According to r²SCAN+rVV10, one NO molecule in densified glassy SiO₂ (lowest-energy interstitial site of one cell, centre 2.58 Å from the nearest pristine host atom, shortest contact with the host N···O 2.68 Å, static configuration) (remark: the glass is a bond-switching model; the search can miss sites where the gas takes an electron or reacts) has a Bader charge of the molecule of -0.03 e, a share of the free molecule's spin that stays on it of 0.97, a bond length in the molecule of 1.166 Å, a largest displacement of an atom of the glass of 0.19 Å and a strain energy of the glass of 0.06 eV.